DFT results

[Mg(C2H4NO2)(OH)(H2O)3] in aqueous solution, octahedral, singlet, ligand bound by 1 amine N and 1 carboxyl O; ligand, in any protonation state: glycinate | B3LYP-D4/C-PCM with no outer waters | bond length from Mg to the ligand's carboxyl O: 2.051 Å | bond length from Mg to the ligand's amine N: 2.199 Å | bond length from Mg to hydroxide: 1.987 Å | shortest bond length from Mg to water: 2.122 Å | longest bond length from Mg to water: 2.223 Å